Calculated properties

With r²SCAN, we obtain for the Ba(3d) photoemission peak of monoclinic Ba2 Bi2 O5 (P2_1/c) (reference: barium, in space group 229) a binding energy relative to the valence band maximum of 778.65 eV, a XPS chemical shift of -1.85 eV, a ΔBE (initial-state contribution) of -3.62 eV and a final-state contribution to the CLS of 1.76 eV.
Calculations on A15 V3Au with r²SCAN yield a V phonon band center of 200 cm-1 and an Au phonon band center of 117 cm-1.